{"formula": "orthorhombic Rb₂NiS₂", "sg": "#71", "xc": "r²SCAN+rVV10 shifted to the HSE06 gap", "onset of direct absorption at 1 per μm [eV]": 3.23, "calculated onset above band gap [eV]": 0.59, "onset of direct absorption at 10 per μm [eV]": 3.96, "direct absorption at 589 nm [per μm]": 0.00, "efficiency of an ideal solar cell 0.5 μm thick by direct absorption [%]": 2.0}
{"formula": "trigonal NaCaBiF₆", "sg": "#143", "xc": "r²SCAN shifted to the HSE06 gap + spin-orbit coupling", "onset of direct absorption at 1 per μm [eV]": 5.79, "calculated onset above band gap [eV]": 0.43, "onset of direct absorption at 10 per μm [eV]": 5.92, "direct absorption at 589 nm [per μm]": 0.00, "efficiency of an ideal solar cell 0.5 μm thick by direct absorption [%]": 0.0}
{"formula": "Na2LuMoO4(PO4)", "sg": "Ibca", "xc": "r²SCAN shifted to the HSE06 gap", "onset of direct absorption at 1 per μm [eV]": 5.76, "calculated onset above band gap [eV]": 0.05, "onset of direct absorption at 10 per μm [eV]": 6.04, "direct absorption at 589 nm [per μm]": 0.00, "efficiency of an ideal solar cell 0.5 μm thick by direct absorption [%]": 0.0}
{"formula": "trigonal NaTlNiF₆", "sg": "#163", "xc": "r²SCAN+U shifted to the HSE06 gap", "onset of direct absorption at 1 per μm [eV]": 4.25, "calculated onset above band gap [eV]": 0.50, "onset of direct absorption at 10 per μm [eV]": 4.91, "direct absorption at 589 nm [per μm]": 0.00, "efficiency of an ideal solar cell 0.5 μm thick by direct absorption [%]": 0.0}
{"formula": "monoclinic CsNiPdF₆", "sg": "#5", "xc": "r²SCAN+U shifted to the HSE06 gap", "onset of direct absorption at 1 per μm [eV]": 2.86, "calculated onset above band gap [eV]": 0.04, "onset of direct absorption at 10 per μm [eV]": 4.49, "direct absorption at 589 nm [per μm]": 0.00, "efficiency of an ideal solar cell 0.5 μm thick by direct absorption [%]": 2.4}
{"formula": "tetragonal Rb₃TlBr₄", "sg": "#139", "xc": "r²SCAN shifted to the HSE06 gap + spin-orbit coupling", "onset of direct absorption at 1 per μm [eV]": 3.62, "calculated onset above band gap [eV]": 0.00, "onset of direct absorption at 10 per μm [eV]": 4.27, "direct absorption at 589 nm [per μm]": 0.00, "efficiency of an ideal solar cell 0.5 μm thick by direct absorption [%]": 0.8}
{"formula": "trigonal AgMgIrF₆", "sg": "#163", "xc": "r²SCAN shifted to the HSE06 gap + spin-orbit coupling", "onset of direct absorption at 1 per μm [eV]": 4.03, "calculated onset above band gap [eV]": 0.31, "onset of direct absorption at 10 per μm [eV]": 5.29, "direct absorption at 589 nm [per μm]": 0.00, "efficiency of an ideal solar cell 0.5 μm thick by direct absorption [%]": 0.0}
{"formula": "Mg3Ni3MnO8", "sg": "R-3m", "xc": "r²SCAN+U shifted to the HSE06 gap", "onset of direct absorption at 1 per μm [eV]": 3.71, "calculated onset above band gap [eV]": 0.26, "onset of direct absorption at 10 per μm [eV]": 4.38, "direct absorption at 589 nm [per μm]": 0.00, "efficiency of an ideal solar cell 0.5 μm thick by direct absorption [%]": 0.5}
{"formula": "monoclinic CuVO(SeO₃)₂", "sg": "#14", "xc": "r²SCAN+rVV10 shifted to the HSE06 gap", "onset of direct absorption at 1 per μm [eV]": 2.91, "calculated onset above band gap [eV]": 0.01, "onset of direct absorption at 10 per μm [eV]": 2.93, "direct absorption at 589 nm [per μm]": 0.00, "efficiency of an ideal solar cell 0.5 μm thick by direct absorption [%]": 3.4}
{"formula": "triclinic C₁₅H₁₁Cl₂NO₂", "sg": "#2", "xc": "r²SCAN+rVV10 shifted to the HSE06 gap", "onset of direct absorption at 1 per μm [eV]": 3.40, "calculated onset above band gap [eV]": 0.22, "onset of direct absorption at 10 per μm [eV]": 3.48, "direct absorption at 589 nm [per μm]": 0.00, "efficiency of an ideal solar cell 0.5 μm thick by direct absorption [%]": 1.5}
{"formula": "triclinic C₁₇H₁₂BrNO", "sg": "#2", "xc": "r²SCAN+rVV10 shifted to the HSE06 gap", "onset of direct absorption at 1 per μm [eV]": 3.53, "calculated onset above band gap [eV]": 0.01, "onset of direct absorption at 10 per μm [eV]": 3.60, "direct absorption at 589 nm [per μm]": 0.00, "efficiency of an ideal solar cell 0.5 μm thick by direct absorption [%]": 1.1}
{"formula": "lukechangite-(Ce) (Na₃Ce₂(CO₃)₄F)", "xc": "r²SCAN+U shifted to the HSE06 gap", "onset of direct absorption at 1 per μm [eV]": 6.70, "calculated onset above band gap [eV]": 2.08, "onset of direct absorption at 10 per μm [eV]": 7.70, "direct absorption at 589 nm [per μm]": 0.00, "efficiency of an ideal solar cell 0.5 μm thick by direct absorption [%]": 0.0}
{"formula": "monoclinic Nd₃Tb(PO₄)₄", "sg": "#8", "xc": "r²SCAN shifted to the HSE06 gap", "remark": "4f levels left out", "onset of direct absorption at 1 per μm [eV]": 7.54, "calculated onset above band gap [eV]": 0.11, "onset of direct absorption at 10 per μm [eV]": 7.84, "direct absorption at 589 nm [per μm]": 0.00, "efficiency of an ideal solar cell 0.5 μm thick by direct absorption [%]": 0.0}
{"formula": "Cs6AuH5", "sg": "C2/m", "xc": "r²SCAN+rVV10 shifted to the HSE06 gap", "onset of direct absorption at 1 per μm [eV]": 2.90, "calculated onset above band gap [eV]": 0.01, "onset of direct absorption at 10 per μm [eV]": 3.49, "direct absorption at 589 nm [per μm]": 0.00, "efficiency of an ideal solar cell 0.5 μm thick by direct absorption [%]": 5.8}
{"formula": "Mg2HfSnN4", "sg": "P2/m", "xc": "r²SCAN shifted to the HSE06 gap", "onset of direct absorption at 1 per μm [eV]": 2.94, "calculated onset above band gap [eV]": 0.13, "onset of direct absorption at 10 per μm [eV]": 3.64, "direct absorption at 589 nm [per μm]": 0.00, "efficiency of an ideal solar cell 0.5 μm thick by direct absorption [%]": 5.0}
{"formula": "triclinic C₁₄H₁₄N₄O₆", "sg": "#2", "xc": "r²SCAN+rVV10 shifted to the HSE06 gap", "onset of direct absorption at 1 per μm [eV]": 3.77, "calculated onset above band gap [eV]": 0.33, "onset of direct absorption at 10 per μm [eV]": 4.73, "direct absorption at 589 nm [per μm]": 0.00, "efficiency of an ideal solar cell 0.5 μm thick by direct absorption [%]": 0.4}
{"formula": "La3ScS6", "sg": "R-3", "xc": "r²SCAN+rVV10 shifted to the HSE06 gap", "onset of direct absorption at 1 per μm [eV]": 3.57, "calculated onset above band gap [eV]": 0.06, "onset of direct absorption at 10 per μm [eV]": 3.63, "direct absorption at 589 nm [per μm]": 0.00, "efficiency of an ideal solar cell 0.5 μm thick by direct absorption [%]": 1.0}
{"formula": "monoclinic CaPu₂B₁₀O₁₉", "sg": "#5", "xc": "r²SCAN shifted to the HSE06 gap", "onset of direct absorption at 1 per μm [eV]": 3.68, "calculated onset above band gap [eV]": 0.04, "onset of direct absorption at 10 per μm [eV]": 7.06, "direct absorption at 589 nm [per μm]": 0.00, "efficiency of an ideal solar cell 0.5 μm thick by direct absorption [%]": 0.4}
{"formula": "monoclinic LiTlZnBr₄", "sg": "#11", "xc": "r²SCAN+rVV10 shifted to the HSE06 gap", "onset of direct absorption at 1 per μm [eV]": 4.87, "calculated onset above band gap [eV]": 0.20, "onset of direct absorption at 10 per μm [eV]": 5.23, "direct absorption at 589 nm [per μm]": 0.00, "efficiency of an ideal solar cell 0.5 μm thick by direct absorption [%]": 0.0}
{"formula": "monoclinic TaVO₄", "sg": "#12", "xc": "r²SCAN+U shifted to the HSE06 gap", "onset of direct absorption at 1 per μm [eV]": 3.17, "calculated onset above band gap [eV]": 0.04, "onset of direct absorption at 10 per μm [eV]": 4.80, "direct absorption at 589 nm [per μm]": 0.00, "efficiency of an ideal solar cell 0.5 μm thick by direct absorption [%]": 2.4}
{"formula": "rhombohedral strontium nitride bromide", "sg": "#166", "xc": "r²SCAN shifted to the HSE06 gap", "onset of direct absorption at 1 per μm [eV]": 2.96, "calculated onset above band gap [eV]": 0.07, "onset of direct absorption at 10 per μm [eV]": 3.64, "direct absorption at 589 nm [per μm]": 0.00, "efficiency of an ideal solar cell 0.5 μm thick by direct absorption [%]": 4.9}
{"formula": "monoclinic C₉H₉N₅O₃", "sg": "#9", "xc": "r²SCAN+rVV10 shifted to the HSE06 gap", "onset of direct absorption at 1 per μm [eV]": 3.62, "calculated onset above band gap [eV]": 0.01, "onset of direct absorption at 10 per μm [eV]": 3.76, "direct absorption at 589 nm [per μm]": 0.00, "efficiency of an ideal solar cell 0.5 μm thick by direct absorption [%]": 0.8}
{"formula": "monoclinic DyMo₂SbO₉", "sg": "#15", "xc": "r²SCAN shifted to the HSE06 gap", "remark": "4f levels left out", "onset of direct absorption at 1 per μm [eV]": 4.34, "calculated onset above band gap [eV]": 0.12, "onset of direct absorption at 10 per μm [eV]": 4.56, "direct absorption at 589 nm [per μm]": 0.00, "efficiency of an ideal solar cell 0.5 μm thick by direct absorption [%]": 0.0}
{"formula": "triclinic Na₂Ba(SeO₃)₂", "sg": "#2", "xc": "r²SCAN shifted to the HSE06 gap", "onset of direct absorption at 1 per μm [eV]": 5.77, "calculated onset above band gap [eV]": 0.07, "onset of direct absorption at 10 per μm [eV]": 5.88, "direct absorption at 589 nm [per μm]": 0.00, "efficiency of an ideal solar cell 0.5 μm thick by direct absorption [%]": 0.0}
{"formula": "monoclinic Co(AsF₃)₂(AsF₆)₂", "sg": "#14", "xc": "r²SCAN+U+rVV10 shifted to the HSE06 gap", "onset of direct absorption at 1 per μm [eV]": 6.59, "calculated onset above band gap [eV]": 1.29, "onset of direct absorption at 10 per μm [eV]": 6.88, "direct absorption at 589 nm [per μm]": 0.00, "efficiency of an ideal solar cell 0.5 μm thick by direct absorption [%]": 0.0}
{"formula": "rhombohedral Li₂ReCl₆", "sg": "#148", "xc": "r²SCAN+rVV10 shifted to the HSE06 gap", "onset of direct absorption at 1 per μm [eV]": 3.14, "calculated onset above band gap [eV]": 0.14, "onset of direct absorption at 10 per μm [eV]": 3.32, "direct absorption at 589 nm [per μm]": 0.00, "efficiency of an ideal solar cell 0.5 μm thick by direct absorption [%]": 2.5}
{"formula": "triclinic C₂H₉N₄NaO₃S", "sg": "#2", "xc": "r²SCAN+rVV10 shifted to the HSE06 gap", "onset of direct absorption at 1 per μm [eV]": 4.64, "calculated onset above band gap [eV]": 0.02, "onset of direct absorption at 10 per μm [eV]": 4.79, "direct absorption at 589 nm [per μm]": 0.00, "efficiency of an ideal solar cell 0.5 μm thick by direct absorption [%]": 0.0}
{"formula": "monoclinic C₄H₈CaO₁₀P₂", "sg": "#13", "xc": "r²SCAN+rVV10 shifted to the HSE06 gap", "onset of direct absorption at 1 per μm [eV]": 7.27, "calculated onset above band gap [eV]": 0.31, "onset of direct absorption at 10 per μm [eV]": 7.34, "direct absorption at 589 nm [per μm]": 0.00, "efficiency of an ideal solar cell 0.5 μm thick by direct absorption [%]": 0.0}
{"formula": "monoclinic BaMgNiF₇", "sg": "#14", "xc": "r²SCAN+U shifted to the HSE06 gap", "onset of direct absorption at 1 per μm [eV]": 3.19, "calculated onset above band gap [eV]": 0.08, "onset of direct absorption at 10 per μm [eV]": 4.96, "direct absorption at 589 nm [per μm]": 0.00, "efficiency of an ideal solar cell 0.5 μm thick by direct absorption [%]": 2.4}
{"formula": "Li2BeH4", "sg": "P21/c", "xc": "r²SCAN shifted to the HSE06 gap", "onset of direct absorption at 1 per μm [eV]": 6.13, "calculated onset above band gap [eV]": 0.48, "onset of direct absorption at 10 per μm [eV]": 6.39, "direct absorption at 589 nm [per μm]": 0.00, "efficiency of an ideal solar cell 0.5 μm thick by direct absorption [%]": 0.0}
{"formula": "monoclinic TlUO₂(HSeO₃)(SeO₃)", "sg": "#14", "xc": "r²SCAN shifted to the HSE06 gap", "onset of direct absorption at 1 per μm [eV]": 3.86, "calculated onset above band gap [eV]": 0.01, "onset of direct absorption at 10 per μm [eV]": 4.18, "direct absorption at 589 nm [per μm]": 0.00, "efficiency of an ideal solar cell 0.5 μm thick by direct absorption [%]": 0.1}
{"formula": "monoclinic La₂NiPtO₆", "sg": "#12", "xc": "r²SCAN+U shifted to the HSE06 gap", "onset of direct absorption at 1 per μm [eV]": 3.76, "calculated onset above band gap [eV]": 0.30, "onset of direct absorption at 10 per μm [eV]": 3.97, "direct absorption at 589 nm [per μm]": 0.00, "efficiency of an ideal solar cell 0.5 μm thick by direct absorption [%]": 0.4}